DFT results

[PBEsol] chalcopyrite ZnGeSb2 in I-42d: elastic constant C44 = 35.19 GPa, highest zone-centre vibration of the computed cell = 222.1 cm⁻¹, Poisson's ratio (Hill average) = 0.275, longitudinal speed of sound in a polycrystal = 3.972 km/s, transverse speed of sound in a polycrystal = 2.214 km/s, elastic Debye temperature = 241.5 K
[PBEsol] Cd2Hg2STe3 in R3m: elastic constant C44 = 12.05 GPa, Poisson's ratio (Hill average) = 0.359, longitudinal speed of sound in a polycrystal = 3.026 km/s, transverse speed of sound in a polycrystal = 1.418 km/s, elastic Debye temperature = 149.8 K
[PET-OMat-S+D3(BJ) (machine-learned potential)] Cs2HfCl5I in I4mm: elastic constant C44 = 7.76 GPa, highest zone-centre vibration of the computed cell = 311.6 cm⁻¹, Poisson's ratio (Hill average) = 0.283, longitudinal speed of sound in a polycrystal = 2.197 km/s, transverse speed of sound in a polycrystal = 1.208 km/s, elastic Debye temperature = 123.7 K
[PBEsol] AgZn₂Zr in Fm-3m: elastic constant C44 = 61.72 GPa, Poisson's ratio (Hill average) = 0.331, longitudinal speed of sound in a polycrystal = 4.622 km/s, transverse speed of sound in a polycrystal = 2.322 km/s, elastic Debye temperature = 306.5 K
[PET-OMat-S (machine-learned potential)] CoPd₃Se₆ in R-3: elastic constant C44 = 14.29 GPa, Poisson's ratio (Hill average) = 0.293, longitudinal speed of sound in a polycrystal = 2.944 km/s, transverse speed of sound in a polycrystal = 1.592 km/s, elastic Debye temperature = 194.4 K
[EAM (force field)] Fe₅TaTi₄ in P4/mmm: elastic constant C44 = 93.01 GPa, Poisson's ratio (Hill average) = 0.333, longitudinal speed of sound in a polycrystal = 5.341 km/s, transverse speed of sound in a polycrystal = 2.670 km/s, elastic Debye temperature = 369.8 K
[EAM (force field)] Fe₅Pt in R-3m (remark: not the ground state): elastic constant C44 = 22.02 GPa, Poisson's ratio (Hill average) = 0.413, longitudinal speed of sound in a polycrystal = 4.255 km/s, transverse speed of sound in a polycrystal = 1.634 km/s, elastic Debye temperature = 225.5 K
[r2SCAN+D3(BJ)] Br₂Ca₂FH in P-4m2: elastic constant C44 = 22.11 GPa, Poisson's ratio (Hill average) = 0.210, longitudinal speed of sound in a polycrystal = 4.013 km/s, transverse speed of sound in a polycrystal = 2.430 km/s, elastic Debye temperature = 296.7 K
[SevenNet-0 (machine-learned potential)] V2Ir3Al in P4/mmm: elastic constant C44 = 87.50 GPa, Poisson's ratio (Hill average) = 0.414, longitudinal speed of sound in a polycrystal = 4.580 km/s, transverse speed of sound in a polycrystal = 1.756 km/s, elastic Debye temperature = 246.5 K
[SevenNet-l3i5 (machine-learned potential)] HfSb₂ScTi₂ in I4mm: elastic constant C44 = 38.51 GPa, Poisson's ratio (Hill average) = 0.329, longitudinal speed of sound in a polycrystal = 4.496 km/s, transverse speed of sound in a polycrystal = 2.268 km/s, elastic Debye temperature = 275.6 K
[PET-MAD-S 1.6 (machine-learned potential)] AlIr₂W in P4/mmm: elastic constant C44 = 169.3 GPa, Poisson's ratio (Hill average) = 0.239, longitudinal speed of sound in a polycrystal = 5.010 km/s, transverse speed of sound in a polycrystal = 2.936 km/s, elastic Debye temperature = 399.8 K
[MACE-MPA-0 (machine-learned potential)] Ir₂RuSi₂ in P-3m1: elastic constant C44 = 126.3 GPa, Poisson's ratio (Hill average) = 0.324, longitudinal speed of sound in a polycrystal = 5.395 km/s, transverse speed of sound in a polycrystal = 2.751 km/s, elastic Debye temperature = 377.2 K
[Stillinger-Weber (force field)] Zn2SSe in I-42d: elastic constant C44 = 39.17 GPa, Poisson's ratio (Hill average) = 0.317, longitudinal speed of sound in a polycrystal = 5.300 km/s, transverse speed of sound in a polycrystal = 2.746 km/s, elastic Debye temperature = 329.2 K
[PET-OMat-S (machine-learned potential)] Ag₃Au₃Ga in P6₃/m: elastic constant C44 = 14.49 GPa, Poisson's ratio (Hill average) = 0.423, longitudinal speed of sound in a polycrystal = 3.045 km/s, transverse speed of sound in a polycrystal = 1.115 km/s, elastic Debye temperature = 144.6 K
[SevenNet-l3i5 (machine-learned potential)] AlCs₂F₅ in P4/mmm: elastic constant C44 = 12.99 GPa, Poisson's ratio (Hill average) = 0.257, longitudinal speed of sound in a polycrystal = 3.352 km/s, transverse speed of sound in a polycrystal = 1.917 km/s, elastic Debye temperature = 227.1 K
[SevenNet-l3i5 (machine-learned potential)] CoLi₂MgN₂ in R3m (remark: not the ground state): elastic constant C44 = 85.75 GPa, Poisson's ratio (Hill average) = 0.235, longitudinal speed of sound in a polycrystal = 7.054 km/s, transverse speed of sound in a polycrystal = 4.150 km/s, elastic Debye temperature = 643.1 K